With ωB97M-V/SMD//B3LYP-D4, we obtain for the Si–Br bond-breaking reaction of Si(SiH$_3$)$_3$–Br, a cluster model for Si following halogen-based etching, with HF$_2$⁻(aq) (plus 3 explicit H2O, etchant conc. 1 M, proceeding associatively) (remark: this method missed its lab check; the change with temperature is unreliable; rough, as its top isn't a saddle) a Gibbs energy of activation at 80 °C taken as the largest increase from the reactants or any preceding minimum of 48.0 kJ mol⁻¹ and a common logarithm of the transition-state theory (TST) rate per bond per second in 1 molar etchant at 80 °C of 5.8.
Calculations on the cleavage of the Si–N bond by HF in water for the Si(NH$_2$)$_3$-N(CH$_3$)SiH$_3$ cluster model of SiCN (plus 3 explicit H2O, etchant conc. 1 M, proceeding associatively) with ωB97M-V/SMD//B3LYP-D4 (remark: this method missed its lab check; the change with temperature is unreliable; probably overstates the barrier, as another protonated group would leave first; ωB97M-V's Si-N barriers are far below those from measured etch rates) yield a Gibbs energy of activation at 80 °C taken as the largest increase from the reactants or any preceding minimum of 46.4 kJ mol⁻¹ and a common logarithm of the transition-state theory (TST) rate per bond per second in 1 molar etchant at 80 °C of 6.0.
Calculations on the reaction of aqueous H$_3$PO$_4$ with Si(SiH$_3$)$_3$-H (a cluster model of silicon) that breaks the Si-H bond (reactants plus 3 explicit H2O, etchant conc. 1 M, direct non-adduct route) with ωB97M-V/SMD//B3LYP-D4 (remark: this method missed its lab check; the change with temperature is unreliable) yield a Gibbs energy of activation at 80 °C taken as the largest increase from the reactants or any preceding minimum of 127.1 kJ mol⁻¹, a common logarithm of the transition-state theory (TST) rate per bond per second in 1 molar etchant at 80 °C of -5.9, a Gibbs energy of activation at 160 °C taken as the largest increase from the reactants or any preceding minimum of 140.7 kJ mol⁻¹ and a common logarithm of the transition-state theory (TST) rate per bond per second in 1 molar etchant at 160 °C of -4.0.
Calculations on OH⁻-mediated Sc–O bond scission in the Sc$_2$O$_3$ model cluster Sc(OH)F(H$_2$O)-OSc(OH)$_2$(H$_2$O) in water (microsolvated by 3 additional H2O, c(etchant) = 1 mol/L, bond hydrolysis) with ωB97M-V/SMD//B3LYP-D4 (remark: this method missed its lab check; the change with temperature is unreliable; the metal has fewer neighbors than in many solids, so may react far more easily than its film; the metal may hold too few waters; ωB97M-V's barriers on metals are below measured ones; forms with a further bridge, which can be much lower, were left out) yield a Gibbs energy of activation at 80 °C taken as the largest increase from the reactants or any preceding minimum of 48.1 kJ mol⁻¹ and a common logarithm of the transition-state theory (TST) rate per bond per second in 1 molar etchant at 80 °C of 5.8.
With ωB97M-V/SMD//B3LYP-D4, we obtain for Si nitride Si-N bond cleavage by F⁻ (Si(NH$_2$)$_3$-NH$_2$ cluster, water as solvent) (plus 3 explicit H2O, etchant conc. 1 M, proceeding associatively) (remark: this method missed its lab check; the change with temperature is unreliable; ωB97M-V's Si-N barriers are far below those from measured etch rates) a Gibbs energy of activation at 80 °C taken as the largest increase from the reactants or any preceding minimum of 86.1 kJ mol⁻¹ and a common logarithm of the transition-state theory (TST) rate per bond per second in 1 molar etchant at 80 °C of 0.1.
With ωB97M-V/SMD//B3LYP-D4, we obtain for the aqueous cleavage of the Ga-N bond of [Ga(OH)3-NH2]⁻ (a cluster model of GaN in an alkali) by water (3 further explicit waters, in pure water, hydrolysis) (remark: this method missed its lab check; the change with temperature is unreliable; the metal has fewer neighbors than in many solids, so may react far more easily than its film; the metal may hold too few waters; ωB97M-V's barriers on metals are below measured ones) a Gibbs energy of activation at 80 °C taken as the largest increase from the reactants or any preceding minimum of 4.1 kJ mol⁻¹, a log₁₀(k$_{TST}$/s⁻¹) per bond (pure H₂O, 80 °C) of 12.3, a Gibbs energy of activation at 160 °C taken as the largest increase from the reactants or any preceding minimum of 2.9 kJ mol⁻¹ and a log₁₀(k$_{TST}$/s⁻¹) per bond (pure H₂O, 160 °C) of 12.6.
Calculations on the aqueous cleavage of the Si-C bond of Si(OH)3-CH2NH2 (a cluster model of a low-k film, as made or after a plasma) by water (pure water, 3 explicit water molecules added, via the associative pathway) with ωB97M-V/SMD//B3LYP-D4 (remark: this method missed its lab check; the change with temperature is unreliable) yield a Gibbs energy of activation at 80 °C taken as the largest increase from the reactants or any preceding minimum of 110.2 kJ mol⁻¹, a log₁₀(k$_{TST}$/s⁻¹) per bond (pure H₂O, 80 °C) of -3.4, a Gibbs energy of activation at 160 °C taken as the largest increase from the reactants or any preceding minimum of 124.0 kJ mol⁻¹ and a log₁₀(k$_{TST}$/s⁻¹) per bond (pure H₂O, 160 °C) of -2.0.
Calculations on the aqueous cleavage of the Ge-O bond of Ge(OH)2F-OSiH3 (a cluster model of SiGe's oxide) by H2O2 (keeping its O-O bond) (3 further explicit waters, etchant at 1 mol/L, associative path) with ωB97M-V/SMD//B3LYP-D4 (remark: this method missed its lab check; the change with temperature is unreliable) yield a Gibbs energy of activation at 80 °C taken as the largest increase from the reactants or any preceding minimum of 63.1 kJ mol⁻¹ and a common logarithm of the transition-state theory (TST) rate per bond per second in 1 molar etchant at 80 °C of 3.5.
Calculations on the SiF$_3$-OGe(OH)$_3$ + H$_3$O⁺ acid hydrolysis reaction (aqueous, Si-O cleavage, SiGe oxide cluster model) (plus 3 explicit H2O, etchant conc. 1 M, proceeding associatively) with ωB97M-V/SMD//B3LYP-D4 (remark: this method missed its lab check; the change with temperature is unreliable; probably too high, as the hydronium must stay beside the bond) yield a Gibbs energy of activation at 80 °C taken as the largest increase from the reactants or any preceding minimum of 70.7 kJ mol⁻¹, a common logarithm of the transition-state theory (TST) rate per bond per second in 1 molar etchant at 80 °C of 2.4, a Gibbs energy of activation at 160 °C taken as the largest increase from the reactants or any preceding minimum of 89.2 kJ mol⁻¹ and a common logarithm of the transition-state theory (TST) rate per bond per second in 1 molar etchant at 160 °C of 2.2.
Calculations on the aqueous oxidation of the Si-Si bond of SiH-Si under the dimer of a nine-atom cage cut from Si(100) and capped with H (a cluster model of silicon) by HO2⁻ (3 further explicit waters, etchant at 1 mol/L, multistep oxidation) with ωB97M-V/SMD//B3LYP-D4 (remark: this method missed its lab check; the change with temperature is unreliable) yield a Gibbs energy of activation at 80 °C taken as the largest increase from the reactants or any preceding minimum of 55.0 kJ mol⁻¹ and a common logarithm of the transition-state theory (TST) rate per bond per second in 1 molar etchant at 80 °C of 4.7.
With ωB97M-V/SMD//B3LYP-D4, we obtain for the cleavage of the Si–H bond in the Si(SiH$_3$)(OH)$_2$–H cluster model of silicon by F⁻ in aqueous solution (plus 3 explicit H2O, etchant conc. 1 M, proceeding associatively) (remark: this method missed its lab check; the change with temperature is unreliable) a Gibbs energy of activation at 80 °C taken as the largest increase from the reactants or any preceding minimum of 79.8 kJ mol⁻¹ and a common logarithm of the transition-state theory (TST) rate per bond per second in 1 molar etchant at 80 °C of 1.1.
With ωB97M-V/SMD//B3LYP-D4, we obtain for the cleavage of the Zr–O bond by HF in water for the ZrF$_3$-OZr(OH)$_3$ cluster model of ZrO$_2$ (3 added explicit waters, c(etchant) = 1 mol/L, via initial addition of the new group to the metal) (remark: this method missed its lab check; the change with temperature is unreliable; another path, with a much lower barrier, may be taken instead; the metal has fewer neighbors than in many solids, so may react far more easily than its film; the metal may hold too few waters; ωB97M-V's barriers on metals are below measured ones; forms with a further bridge, which can be much lower, were left out) a Gibbs energy of activation at 80 °C taken as the largest increase from the reactants or any preceding minimum of 57.6 kJ mol⁻¹ and a common logarithm of the transition-state theory (TST) rate per bond per second in 1 molar etchant at 80 °C of 4.3.
Calculations on Si-F cleavage by OH⁻(aq) in Si(OH)$_3$-F (plus 3 explicit H2O, etchant conc. 1 M, proceeding associatively) with ωB97M-V/SMD//B3LYP-D4 (remark: this method missed its lab check; the change with temperature is unreliable) yield a Gibbs energy of activation at 80 °C taken as the largest increase from the reactants or any preceding minimum of 49.5 kJ mol⁻¹ and a common logarithm of the transition-state theory (TST) rate per bond per second in 1 molar etchant at 80 °C of 5.5.
With ωB97M-V/SMD//B3LYP-D4, we obtain for the H$_3$PO$_4$-aided Si-O hydrolysis step in aqueous etching of Ti silicate (cluster model Si(OH)$_3$-OTi(OH)$_3$) (plus 3 explicit H2O, etchant conc. 1 M, proceeding associatively) (remark: this method missed its lab check; the change with temperature is unreliable; the metal has fewer neighbors than in many solids, so may react far more easily than its film; the metal may hold too few waters; forms with a further bridge, which can be much lower, were left out) a Gibbs energy of activation at 80 °C taken as the largest increase from the reactants or any preceding minimum of 100.5 kJ mol⁻¹, a common logarithm of the transition-state theory (TST) rate per bond per second in 1 molar etchant at 80 °C of -2.0, a Gibbs energy of activation at 160 °C taken as the largest increase from the reactants or any preceding minimum of 121.1 kJ mol⁻¹ and a common logarithm of the transition-state theory (TST) rate per bond per second in 1 molar etchant at 160 °C of -1.6.
Calculations on the Ge-Ge oxidation step for SiGe in aqueous H$_2$O$_2$ (cluster model: GeH(SiH$_3$)$_2$-GeH$_3$) (concerted oxidation with 3 additional explicit waters, etchant concentration 1 mol L⁻¹) with ωB97M-V/SMD//B3LYP-D4 (remark: this method missed its lab check; the change with temperature is unreliable; B3LYP-D4 and ωB97M-V disagree, so the saddle may be misplaced; probably too high, as this functional overestimates saddles with a long O-O bond; ωB97M-V's barriers for Ge and SiGe are far above those from measured etch rates) yield a Gibbs energy of activation at 80 °C taken as the largest increase from the reactants or any preceding minimum of 194.4 kJ mol⁻¹ and a common logarithm of the transition-state theory (TST) rate per bond per second in 1 molar etchant at 80 °C of -15.9.
Calculations on the aqueous oxidation of the Si-H bond of Si(OSiH3)3-H (a cluster model of silicon's native oxide) by HOCl (3 further explicit waters, etchant at 1 mol/L, multistep oxidation) with ωB97M-V/SMD//B3LYP-D4 (remark: this method missed its lab check; the change with temperature is unreliable) yield a Gibbs energy of activation at 80 °C taken as the largest increase from the reactants or any preceding minimum of 135.8 kJ mol⁻¹ and a common logarithm of the transition-state theory (TST) rate per bond per second in 1 molar etchant at 80 °C of -7.2.
Calculations on the aqueous oxidation of the Si-Si bond of SiH(OH)-SiH2 in the ring SiH(OH)(SiH2)4 (a cluster model of amorphous silicon) by H2O2 (extra explicit H2O: 3, etchant: 1 mol/L, reaction type: multistep oxidation) with ωB97M-V/SMD//B3LYP-D4 (remark: this method missed its lab check; the change with temperature is unreliable) yield a Gibbs energy of activation at 80 °C taken as the largest increase from the reactants or any preceding minimum of 97.7 kJ mol⁻¹ and a common logarithm of the transition-state theory (TST) rate per bond per second in 1 molar etchant at 80 °C of -1.6.
Calculations on the aqueous cleavage of the Ge-H bond of GeH(GeH3)2-H (a cluster model of germanium) by HF with acetic acid (3 further explicit waters, etchant at 1 mol/L, its parts already together, direct path with no adduct) with ωB97M-V/SMD//B3LYP-D4 (remark: this method missed its lab check; the change with temperature is unreliable; ωB97M-V's barriers for Ge and SiGe are far above those from measured etch rates) yield a Gibbs energy of activation at 80 °C taken as the largest increase from the reactants or any preceding minimum of 145.4 kJ mol⁻¹ and a log10 of the per-bond transition state theory rate in s⁻¹ at 80 °C with 1 M preformed etchant complex of -8.6.
Calculations on the aqueous Ge–O cleavage reaction between F⁻ and GeF$_3$-OSiH$_3$ (a molecular model of the oxide of SiGe) (plus 3 explicit H2O, etchant conc. 1 M, proceeding associatively) with ωB97M-V/SMD//B3LYP-D4 (remark: this method missed its lab check; the change with temperature is unreliable) yield a Gibbs energy of activation at 80 °C taken as the largest increase from the reactants or any preceding minimum of 50.3 kJ mol⁻¹ and a common logarithm of the transition-state theory (TST) rate per bond per second in 1 molar etchant at 80 °C of 5.4.
Calculations on the cleavage of the Si–O bond by HCl in water for the Si(OSiH$_3$)$_3$-OH cluster model of SiO$_2$ (extra explicit H2O: 3, etchant: 1 mol/L, preassociated, pathway: direct, no adduct) with ωB97M-V/SMD//B3LYP-D4 (remark: this method missed its lab check; the change with temperature is unreliable) yield a Gibbs energy of activation at 80 °C taken as the largest increase from the reactants or any preceding minimum of 85.5 kJ mol⁻¹ and a log10 of the per-bond transition state theory rate in s⁻¹ at 80 °C with 1 M preformed etchant complex of 0.2.
With ωB97M-V/SMD//B3LYP-D4, we obtain for bond-breaking attack by aqueous HF, with H$_3$PO$_4$ present, on the Si–O bond of the low-k SiOCH model cluster Si(OSiH$_3$)$_2$(CH$_3$)–OSiH$_3$ (3 additional explicit water molecules, 1 M preassociated etchant, associative pathway) (remark: this method missed its lab check; the change with temperature is unreliable) a Gibbs energy of activation at 80 °C taken as the largest increase from the reactants or any preceding minimum of 85.8 kJ mol⁻¹, a log10 of the per-bond transition state theory rate in s⁻¹ at 80 °C with 1 M preformed etchant complex of 0.2, a Gibbs energy of activation at 160 °C taken as the largest increase from the reactants or any preceding minimum of 102.3 kJ mol⁻¹ and a log10 of the per-bond transition state theory rate in s⁻¹ at 160 °C with 1 M preformed etchant complex of 0.6.
Calculations on F⁻-mediated splitting of Si(OSiH$_3$)F$_2$-OSiH$_3$ (SiO$_2$ model cluster) at its Si–O bond under aqueous conditions (plus 3 explicit H2O, etchant conc. 1 M, proceeding associatively) with ωB97M-V/SMD//B3LYP-D4 (remark: this method missed its lab check; the change with temperature is unreliable) yield a Gibbs energy of activation at 80 °C taken as the largest increase from the reactants or any preceding minimum of 62.4 kJ mol⁻¹ and a common logarithm of the transition-state theory (TST) rate per bond per second in 1 molar etchant at 80 °C of 3.6.
Calculations on the cleavage of the Ga–Sb bond by HCl in water for the Ga(OH)$_2$(H$_2$O)-SbH$_2$ cluster model of GaSb (1 M pre-complexed etchant, +3 explicit H2O, new metal-ligand bond forms first) with ωB97M-V/SMD//B3LYP-D4 (remark: this method missed its lab check; the change with temperature is unreliable; the metal has fewer neighbors than in many solids, so may react far more easily than its film; the metal may hold too few waters; ωB97M-V's barriers on metals are below measured ones) yield a Gibbs energy of activation at 80 °C taken as the largest increase from the reactants or any preceding minimum of 101.4 kJ mol⁻¹ and a log10 of the per-bond transition state theory rate in s⁻¹ at 80 °C with 1 M preformed etchant complex of -2.1.
With ωB97M-V/SMD//B3LYP-D4, we obtain for the oxidative attack of peracetic acid on the Si–Ge bond of SiH(GeH$_3$)F–GeH$_3$ (a cluster mimicking SiGe) in aqueous medium (extra explicit H2O: 3, etchant: 1 mol/L, reaction type: multistep oxidation) (remark: this method missed its lab check; the change with temperature is unreliable; ωB97M-V's barriers for Ge and SiGe are far above those from measured etch rates) a Gibbs energy of activation at 80 °C taken as the largest increase from the reactants or any preceding minimum of 88.1 kJ mol⁻¹ and a common logarithm of the transition-state theory (TST) rate per bond per second in 1 molar etchant at 80 °C of -0.2.